Crystal; Symmetry; Case; Theory; Remark; e²qQ/h of ²⁷Al [MHz]; Voronoi spin population of the atom [electrons]
θ-Al2O3; C2/m; vacancy of Al, charge -1, spin 1, on the Al site with 4 O at a mean 1.77 Å, about C2h symmetry, nucleus: Al with 6 O at 1.85 to 2.02 Å, 1.89 Å from the atom with the most spin, mean of 4 alike; PBEsol on HSE06 geometries; -; 3.32; -0.004
wurtzite aluminum nitride; P6_3mc; oxygen incorporated on the nitrogen sublattice, charge 0, spin 1/2, about Cs symmetry, nucleus: Al with 3 N at 1.86 to 1.87 Å and 1 O at 1.87 Å, 3.2 Å from the atom with the most spin; DD-PBE0 on HSE06 geometries; this charge is never the stable one; 11.5; 0.010